Simulation summary

Calculations on S on Si's site in diamond cubic Si in Fd-3m (neutral) with PBEsol (partly with r2SCAN force constants) + T-matrix (remark: not checked against measurements; rough, as its electronic state depends on the k-points; the force constants are rough; sensitive to a small gap between the defect's levels) yield a lowest resonance frequency in phonon scattering from the phase shifts, including broad resonances of 6.3 THz.

Calculations on the reaction of HF with Ge(OGeH3)2(OH)–OGeH3 (model compound for GeO2) that cleaves the Ge–O linkage in aqueous solution (explicit solvation by 3 further H2O, 1 mol dm⁻³ etchant, by an associative mechanism) with PBE0-D3(BJ)/SMD//B3LYP-D4 (remark: this method missed its lab check) yield a Δ‡G at 25 °C (greatest increase from the reactants or any preceding local minimum) of 46.9 kJ mol⁻¹ and a decadic logarithm of the Eyring–Polanyi rate per bond in s⁻¹ at 25 °C with etchant at 1 mol dm⁻³ of 4.6.